At the r2SCAN+rVV10 level, an O atom (bonded to C and Si, and to Mo of the surface; one of 2 alike) of intact adsorbed (3-aminopropyl)triethoxysilane on bare (110)-oriented molybdenum surface (surface concentration Γ = 0.65 nm⁻²) shows a bond length O-C of 1.46 Å, a bond length O-Si of 1.67 Å, a bond length O-Mo (to the surface) of 2.24 Å and a height above the adsorbate-free surface's top heavy atom of 2.3 Å. At the r2SCAN+rVV10 level, an O atom (in CO; bonded to C) of the adsorbed product of the step CoCp(CO)2 → Co(C5H5)(CO)* + CO* on bare (110)-oriented copper surface (surface concentration Γ = 0.93 nm⁻²) (remark: the product may have lower forms) shows a bond length O-C of 1.14 Å and a height above the adsorbate-free surface's top heavy atom of 3.0 Å. According to r2SCAN+rVV10, an O atom (bonded to C and Si, and to Ru of the surface; one of 2 alike) of intact adsorbed Si(nPr)(OMe)3 on O(2×2)/Ru(0001) surface with hcp-site O at 1/4 ML coverage (surface concentration Γ = 0.57 nm⁻²) has a bond length O-C of 1.45 Å, a bond length O-Si of 1.66 Å, a bond length O-Ru (to the surface) of 2.33 Å and a height above the adsorbate-free surface's top heavy atom of 1.2 Å. At the r2SCAN+rVV10 level, an O atom (in C5H5F3O2; bonded to C, and to Si of the surface; accepting an H bond from O) of reacted trifluoroacetylacetone (enol) (turned into C6H8F3O2 (with CH3 from the slab, on Si)) on low-cristobalite SiO<sub>2</sub> (101) facet carrying trimethylsilyloxy groups at 2.4/nm² and OH at 2.4/nm² (surface concentration Γ = 0.61 nm⁻²) (remark: one of several forms of this termination; other products may be lower) shows a bond length O-C of 1.44 Å, a bond length O-Si (to the surface) of 1.66 Å, a hydrogen-bond length from H to its acceptor (accepted from O) of 2.05 Å and a height above the adsorbate-free surface's top heavy atom of -0.5 Å. According to r2SCAN+rVV10, an O atom (in C2H7O3Ti; bonded to C and Ti) of the adsorbed product of the step O-Ti(OMe)3* + H2O → O-Ti(OH)(OMe)2* + MeOH (earlier: Ti(OMe)4 monomer binds at O-H and loses OMe as MeOH) on hydroxylated anatase TiO<sub>2</sub>(001) surface (4.7 terminal OH/nm²) (surface concentration Γ = 0.78 nm⁻²) (remark: the real surface's full reconstruction is left out; the product may have lower forms) has a bond length O-C of 1.41 Å, a bond length O-Ti of 1.79 Å and a height above the adsorbate-free surface's top heavy atom of 2.2 Å. According to r2SCAN, a complex of the O interstitial and Sc incorporated on the Si sublattice in 4H-silicon carbide (P6<sub>3</sub>mc, #186) (polytype 4H, total charge Q = 0, local symmetry Cs) has a bond length O-C (at the defect) of 1.365 Å and a net spin moment of 1 μB. At the r2SCAN+rVV10 level, a surface O atom (bonded to C of the adsorbate; accepting an H bond from O; 0.6 Å above the adsorbate-free surface's top heavy atom) beside reacted CO (turned into CHO2 (with OH from the slab, on Ge)) on OH/H-terminated Ge(100)-(2×1) (one of each per dimer, all OH on the same side of the dimer row) (surface concentration Γ = 0.78 nm⁻²) (remark: other products may be lower) shows a bond length O-C (to the adsorbate) of 1.22 Å and a hydrogen-bond length from H to its acceptor (accepted from O) of 1.95 Å. At the r2SCAN+rVV10 level, an O atom (in C2H5O; bonded to C, and to Al of the surface; accepting an H bond from O) of reacted EtOH (split into C2H5O (on Al) and H (on O)) on clean amorphous Al<sub>2</sub>O<sub>3</sub> surface (surface concentration Γ = 0.90 nm⁻²) (remark: one small patch, and a learned potential made the glass; other products may be lower) shows a bond length O-C of 1.43 Å, a bond length O-Al (to the surface) of 1.73 Å, a hydrogen-bond length from H to its acceptor (accepted from O) of 1.57 Å and a height above the adsorbate-free surface's top heavy atom of 0.7 Å.